Calculated properties

LDA run on Al4Ga2SbAs5 (R3) finished: theoretical band gap = 0.65 eV
PBEsol run on orthorhombic Mg3Hf3NiPd5 (Cmm2) finished: lowest optical phonon at the zone centre (negative if imaginary) = 62.10 cm⁻¹
PBEsol run on monoclinic Ga3AlNSb3 (Cm) finished: formation energy = -0.04 eV per atom
PBEsol+D3(BJ) run on Ba3AlO (Pm-3m), on the lattice of Ca3AlO finished: density of states within about 0.2 eV of the Fermi level = 0.796 states/eV per atom
PET-OMAD-S (machine-learned potential) run on hexagonal KBeSb (P-6m2) finished: lowest optical phonon at the zone centre (negative if imaginary) = 93.94 cm⁻¹
PBEsol run on LaScPt2Zn (I-4m2) (remark: without LO-TO splitting) finished: highest zone-center phonon = 243 cm⁻¹
HSEsol run on InN (F-43m), +2% uniaxial strain along [110] finished: theoretical smallest direct gap = 0.318 eV; vs measured: unstrained InN (zincblende, F-43m): band gap 0.61 eV (direct)
PET-OMat-S (machine-learned potential) run on tetragonal Ni7Al (I4/mmm), -1.5% biaxial strain in the (100) plane finished: energy relative to the unstrained cell = 3.930 meV/atom, mean in-plane stress, positive in tension = -3.952 GPa